First-principles data

| compound | symmetry | method | cell volume per atom [Å3/atom] |
|---|---|---|---|
| Ga5AlN4P2 | Cm | PBE | 14 |